DFT results

With LDA, we obtain for the (10-10) surface plane of Ir3Ru (P6_3/mmc) (thickness t = 9.4 Å) a density of states within about 0.2 eV of the Fermi level of 1.363 states/eV per atom. With r2SCAN+SOC, we obtain for MoTa3 (C2/m) a density of states within about 0.2 eV of the Fermi level of 0.965 states/eV per atom. With r2SCAN, we obtain for the (100) surface plane of In2PtRhBa (P4/nmm) (thickness t = 9.3 Å) a density of states within about 0.2 eV of the Fermi level of 0.397 states/eV per atom. Calculations on the (010) surface plane of Sc3PTe (P2_1/m) (thickness t = 3.9 Å) with PBEsol yield a density of states within about 0.2 eV of the Fermi level of 0.965 states/eV per atom.